Calculated properties

Task: estimate the PBE0 result for Si on La's site next to Zr on La's site in hexagonal La2O3 (P-3m1) (remark: the host may rearrange around Si_La–Zr_La(0)).
Answer: binding energy (positive if they attract) (Si_La(-1) + Zr_La(+1) → Si_La–Zr_La(0)) 0.72 eV

Q: What does HSE06 give for F on N's site next to Fe on Ga's site in wurtzite GaN (P63mc)?
A: The binding energy (positive if they attract) (F_N(+2) + Fe_Ga(0) → F_N–Fe_Ga(+2)) is 0.05 eV and the binding energy (positive if they attract) (F_N(+2) + Fe_Ga(-1) → F_N–Fe_Ga(+1)) is 1.72 eV.